DFT results

* In4Na2PdPt [Amm2]: r2SCAN field gradient Vzz (Pd) 4.01 ×10²¹ V/m², field gradient's asymmetry (Pd) 0.83, quadrupole coupling size (Pd) 64.0 MHz, highest NQR line (Pd) 17.4 MHz
* Ba2CuPuO6 [I4/m]: r²SCAN+U field gradient Vzz (Ba) -1.82 ×10²¹ V/m², field gradient's asymmetry (Ba) 0.27, quadrupole coupling size (Ba) 10.4 MHz, highest NQR line (Ba) 5.25 MHz, field gradient Vzz (Cu) -13.0 ×10²¹ V/m², field gradient's asymmetry (Cu) 0.02
* GePt5 [C2/m]: r2SCAN field gradient Vzz (Ge) 4.15 ×10²¹ V/m², field gradient's asymmetry (Ge) 0.55, quadrupole coupling size (Ge) 19.7 MHz, highest NQR line (Ge) 3.19 MHz
* Al3CrGe2Zr3 [P-62m]: r2SCAN field gradient Vzz (Ge) -5.54 ×10²¹ V/m², field gradient's asymmetry (Ge) 0.00, quadrupole coupling size (Ge) 26.2 MHz, highest NQR line (Ge) 4.37 MHz
* Cs2LiS4V [Fddd]: r²SCAN+rVV10 field gradient Vzz (Cs) 2.59 ×10²¹ V/m², field gradient's asymmetry (Cs) 0.34, quadrupole coupling size (Cs) 0.215 MHz, highest NQR line (Cs) 0.045 MHz, field gradient Vzz (Li) -0.055 ×10²¹ V/m², field gradient's asymmetry (Li) 0.36
* LaSeCl [Pnma]: r²SCAN+rVV10 field gradient Vzz (Cl) 4.18 ×10²¹ V/m², field gradient's asymmetry (Cl) 0.19, quadrupole coupling size (Cl) 8.27 MHz, highest NQR line (Cl) 4.16 MHz
* Tl8SI3Cl3 [R-3m]: r²SCAN+rVV10 field gradient Vzz (S) -0.81 ×10²¹ V/m², field gradient's asymmetry (S) 0.00, quadrupole coupling size (S) 1.36 MHz, highest NQR line (S) 0.681 MHz, field gradient Vzz (I) 10.1 ×10²¹ V/m², field gradient's asymmetry (I) 0.32
* InSn2 [C2/m]: r2SCAN field gradient Vzz (In) -2.46 ×10²¹ V/m², field gradient's asymmetry (In) 0.50, quadrupole coupling size (In) 46.0 MHz, highest NQR line (In) 7.51 MHz, field gradient Vzz (Sn) -2.48 ×10²¹ V/m², field gradient's asymmetry (Sn) 0.94